Simulation summary

We ran r²SCAN on YZrZn2 in P4/mmm and found that its ΔE_f is -0.33 eV/atom. We ran DFT-LDA on CaAg2Se2 in P-3m1, trigonal (remark: doubtful: it includes the strain energy of another functional's geometry) and found that its ΔE_f is -0.80 eV/atom.